Computed values

Crystal & Space group & Functional & Remark & Result & lab value \\
\hline
TmAgGe & P-62m, no. 189 & r2SCAN & - & wavelength (dip in reflectance) 450 nm; reflectance (dip in reflectance) 46 % & - \\
zincblende CdTe & F-43m, no. 216 & r2SCAN shifted to the HSE06 gap + SOC & - & refractive index at long wavelengths 2.69; electronic permittivity 7.23; refractive index at 589 nm 3.05; onset of direct absorption at 1 per μm 1.43 eV; theoretical onset above band gap 0.12 eV; onset of direct absorption at 10 per μm 2.54 eV & refractive index 2.8 (at 1060 nm, 298 K), electronic permittivity 7.13 \\
MnSb2Te4 & C2/m, no. 12 & r2SCAN+rVV10 & - & formation energy -0.2 eV per atom & - \\
GeSb4Te6S & P-3m1, no. 164 & r2SCAN+rVV10 shifted to the HSE06 gap & - & refractive index at long wavelengths 5.97; electronic permittivity 35.6; refractive index at 589 nm 5.71; birefringence at long wavelengths 0.631; birefringence at 589 nm 1.760; onset of direct absorption at 1 per μm 0.61 eV & - \\
GaMo3S6 & Imm2, no. 44 & r2SCAN & - & distance to the next valence band 0.00 eV & - \\
FeTi5(PO4)6 & P1, no. 1 & r2SCAN+U & - & theoretical least direct gap 0.86 eV & - \\
α-VO(TeO3) & P21/c, no. 14 & r2SCAN+U & - & field gradient Vzz (V) 2.83 ×10²¹ V/m²; field gradient's asymmetry (V) 0.64; quadrupole coupling size (V) 3.56 MHz; highest NQR line (V) 0.731 MHz; field gradient Vzz (Te) -42.7 ×10²¹ V/m²; field gradient's asymmetry (Te) 0.21 & - \\
CePm2PN5 & I4/mcm, no. 140 & r2SCAN & 4f levels left out & energy above hull 3 meV/atom; density 7.47 g/cm³ & - \\
CuPtAsO6 & P-31c, no. 163 & r2SCAN & - & sizes of spin moments (with spin-orbit coupling, Cu) 0.85 μB; sizes of spin moments (with spin-orbit coupling, Pt) 0.17 μB; net spin moment (with spin-orbit coupling) 1.94 μB per formula unit & - \\
Ca3ZnO4 & P4/mmm, no. 123 & r2SCAN & - & electron effective mass 0.43 electron masses & - \\
Ce & Cmcm, no. 63 & r2SCAN & - & mean Bader charge (Ce) 0.00 e & - \\
NaAgCO3 & C2/c & r2SCAN shifted to the HSE06 gap & - & refractive index at 589 nm (along b) 1.88; refractive index at 589 nm (at 29° from c) 1.91; refractive index at 589 nm (at 42° from a) 1.94 & - \\